[PBE] Pd2NiP (I-4): enthalpy of formation = -0.4 eV per atom
[LDA] InAlO3 (R-3c) (remark: doubtful: it includes the strain energy of another functional's geometry): enthalpy of formation = -2.6 eV per atom